DFT results

ScPo (scandium polonide) (space group P6₃/mmc, hexagonal), (101̄2)-oriented surface by r2SCAN+rVV10 → surface energy γ 0.77 J/m²
NiPtGe (space group Pnma), compare: structure by PBEsol → Eg (PBEsol) 0.00 eV
Ag deposited on +2%-strained Ag(100) at 270 K and 0.001 ML/s by VASP (PBE) → barrier for diffusion down a step 0.600 eV, log₁₀ of the island number density in cm⁻² 11.70, seed-layer fraction not covered at 1 monolayers 27.7 %, share of atoms swapped into the seed layer 0.0 %
Cs2SnO2 (space group P21/c) by HSE06 → calculated E_gap 2.76 eV
TlBiF₈ (space group Cmmm, orthorhombic) by r2SCAN, averaged at 300 K → avg. mh* 5.42 m_e
Sn₂Nb₃S₆(0001) slab (space group P6̄2m, hexagonal) by r²SCAN → work function Φ 4.39 eV
ordered AgI₀.₅Br₀.₅ (space group R3̄m, rhombohedral) by r2SCAN+rVV10 → ΔHf -0.34 eV/atom
PtPb₄ (space group P4/nbm, tetragonal) by r²SCAN → theoretical density 12.33 g/cm^3, signed distance to the hull of all other phases (positive above) -34 meV atom⁻¹, cohesive energy 3.56 eV/atom, electronic DOS g(EF) 0.47 per eV per atom
In₄As₃Sb with −2% applied strain by PBEsol → energy relative to the constituent binaries 17.6 meV atom⁻¹
Ti₃Nb₇Ge₆ (space group P6̄2m, hexagonal) by r²SCAN (remark: the magnetic order is undecided) → largest atomic magnetic moment 0.34 μ_B, saturation magnetization 0.10 T, absolute spin polarisation at the Fermi level 10 %, magnetic energy difference ΔE = E_other − EFM (lowest-energy other order) 1 meV per magnetic atom
CaCuAs(0001) slab (space group P6₃/mmc, hexagonal) by r2SCAN+rVV10 → work function Φ 1.99 eV
LaZrSn (space group I4/mmm, tetragonal) by r2SCAN+rVV10 → calculated E_gap 0.00 eV